Formula, Symmetry, System, Functional, QTAIM charge of the Pd atom with the defect in the -4 charge state [e]
α-quartz GeO₂, P3₁21, point defect Pd_{Ge}, r2SCAN, 0.59